Simulation summary

| crystal | case | functional | remark | ¹¹⁵In quadrupole coupling C_Q (eQV_zz/h) [MHz] |
|---|---|---|---|---|
| InGaZnO4 quenched into the amorphous state at 3 K ps⁻¹ | In atom (bonded to 6 O; 3.40 Å from the defect) at an O vacancy holding one H (charge -1; as H on metal; the missing O was bonded to 3 Ga; nearest metals Ga at 1.9 Å, Ga at 2.4 Å, Ga at 2.5 Å, Ga at 2.7 Å and Zn at 3.4 Å) | LAK on r²SCAN geometries | such values missed their lab check, which had only other elements; a learned potential made the glass; it may ionize in a larger cell; metals trap two of the electrons, and in HSE06 such forms are almost never as stable as charge +1 | -212 |